Ni diffusion in bulk bcc W by RPBE (remark: the same calculation in r2SCAN missed its lab check) -> activation energy for migration of the Ni–vacancy pair on W sites 1.56 eV, migration barrier of the Ni interstitial or interstitialcy 0.09 eV